DFT results

When a neutral Sc vacancy defect (v_Sc) (site 2 of 2) in YLuSc2O6 in R3 (40-atom supercell) is calculated with DD-PBE0, the calculated widest gap near the Fermi level is 3.892 eV, the calculated gap between filled and empty levels is 2.593 eV, the net spin moment of the cell is 3 μB and the largest spin moment on one atom is 0.698 μB.

We ran DFT (r2SCAN) on CdZn3S3Se in Amm2 and found that its calculated widest gap near the Fermi level is 1.606 eV and its calculated gap between filled and empty levels is 1.606 eV.